{"formula": "C13H9NSe", "sg": "P212121", "case": "at 1 GPa", "xc": "HSE06+D3(BJ)", "calculated band gap [eV]": 3.1}
{"formula": "Al6NiPtTi4", "sg": "Imm2", "xc": "DFT (LDA)", "calculated band gap [eV]": 0.0}